Zn3TeO6 [R3] by r2SCAN meta-GGA (remark: signs depend on the cell's orientation) -> piezoelectric coefficient d11 3.4 pC/N, piezoelectric coefficient d14 -2.4 pC/N, piezoelectric coefficient d15 3.8 pC/N, piezoelectric coefficient d22 1.9 pC/N, piezoelectric coefficient d31 -0.5 pC/N, piezoelectric coefficient d33 4.0 pC/N